{"formula": "the gas-phase ligand exchange BBr3 + Al(CH3)3 → BBr2CH3 + Al(CH3)2Br", "xc": "ωB97X-D3(BJ)", "entropy of activation at 298 K with respect to the free reactants (singlet channel, 1 bar standard state) [J/(mol K)]": -175.6, "ZPE correction to the singlet barrier height measured from the isolated reactants [kJ mol⁻¹]": 5.4}
{"formula": "carbon", "sg": "#227", "case": "F_C center, neutral, 1 unpaired electron", "xc": "HSE06", "remark": "its small supercell probably lowers the symmetry; from a small supercell, whose images affect the defect strongly", "d(F–C) for the 4th nearest C atom [Å]": 1.99, "bond-stretching force constant k between F and its 4th closest C atom [eV/Å²]": 6.6}